[PBEsol] Ta2Pb2Se3S [Cm]: E_form = -0.8 eV atom⁻¹
[HSE06] Hf₆NiSe₂ [P-62m], (10-10) surface plane, 6.3 Å film: N(E) within ~0.2 eV of E_F = 0.858 states/eV per atom
[PBEsol] CdNiF₄ [Cmmm] (remark: without LO-TO splitting): highest-frequency Γ mode without LO–TO splitting = 488 cm⁻¹
[LDA] ZrAuCu [P-6m2]: N(E) within ~0.4 eV of E_F = 0.605 states/eV per atom
[r²SCAN] Ba₆Ag₅Ga [C2/m], neutral Ba vacancy (14-fold site), 24-atom cell, from the pure elements (remark: doubtful: the cell, or its vacuum, may be too small for this result): E_form = 0.9 eV
[vdW-DF] Ba₂CuZn [R3m], (11-20) surface plane, 6.7 Å film (remark: doubtful): N(E) within ~0.2 eV of E_F = 0.824 states/eV per atom
[PET-OMat-S (machine-learned potential)] CsBiN [C2/m] (remark: doubtful: it relaxed to a cell whose proportions differ from the given one's by over 8%): E_form = -0.3 eV atom⁻¹
[PBEsol] LaTi2AlO6 [Pmc21], neutral O vacancy (site 1 of 4), 40-atom cell: N(E) within ~0.4 eV of E_F = 0.494 states/eV per atom